With PBE, we obtain for monoclinic Ga$_{5}$AlSb$_{3}$P$_{3}$ (Cm, No. 8) a ΔH$_{mix}$ relative to Ga$_{5}$AlSb$_{6}$ (Cm) and Ga$_{5}$AlP$_{6}$ (Cm) of 50.84 meV per atom.
Calculations on tetragonal BaCaHf$_{2}$O$_{6}$ (I-42m, No. 121) with LDA (remark: doubtful) yield a harmonic mean of the directional hole effective masses of 1.262 m₀.
Calculations on a neutral missing lanthanum atom (VLa) in hexagonal La$_{2}$O$_{2}$S (30-atom cell, from the pure elements) with MACE-MPA-0 (machine-learned potential) yield an E$_{f}$ of 8.96 eV.
Calculations on hexagonal ordered FeSe$_{0.5}$Te$_{0.5}$ (P-6m2, No. 187) with PBEsol (remark: without LO-TO splitting) yield a highest-frequency Γ mode without LO–TO splitting of 216 1/cm.
With PET-OMat-S+D3(BJ) (machine-learned potential), we obtain for hexagonal ordered GaTe$_{0.5}$Se$_{0.5}$ (P6$_{3}$mc, No. 186) a modulus of rigidity (Hill average) of 16.45 GPa, a VRH Young's modulus of 41.30 GPa, a c$_{11}$ of 77.31 GPa, a c$_{12}$ of 21.44 GPa, a c$_{13}$ of 8.88 GPa and a c$_{33}$ of 38.70 GPa.
Calculations on a barium-on-lanthanum substitution (BaLa) in tetragonal CeLaFe$_{2}$Si$_{2}$ (P4mm, No. 99) (1 in 4) with LAK (remark: doubtful: it includes the strain energy of another functional's geometry) yield a substitution energy of 1.61 eV.
With r²SCAN+D3(BJ), we obtain for trigonal ordered In$_{0.5}$Al$_{0.5}$N (P3m1, No. 156) a theoretical widest gap in the density of states around E$_{F}$ of 1.382 eV and a theoretical energy of the lowest unoccupied state relative to the highest occupied state of 1.382 eV. In experiments on In0.5Al0.5N (alloy, wurtzite, P63mc), the optical gap is 2.56 eV (film, sputtered on sapphire, degenerate n-type 10^20-10^21 cm-3, Burstein-Moss shifted).
Calculations on the (11-20) facet of rhombohedral NaAgClBr (R3m, No. 160) (8.3 Å film) with LDA (remark: doubtful: it includes the strain energy of another functional's geometry) yield a surface formation energy of 0.32 J/m^2.
Calculations on Li2GeSe3 (Cc) with AM05 yield a harmonic mean of the directional hole effective masses of 0.577 m₀.
Calculations on trigonal ordered Al$_{0.5}$Ga$_{0.5}$As (P3m1, No. 156) with LDA yield a V/N of 22.6 Å3/atom.
Calculations on the (10-11) surface of Li2SnN2 (P-3m1) (7.6 Å film) with revTPSS (remark: doubtful: it includes the strain energy of another functional's geometry) yield a surface formation energy of 0.90 J/m^2.
Calculations on cubic SnS$_{2}$ (Fd-3m, No. 227) with PBE yield an a-axis length of 10.55 Å.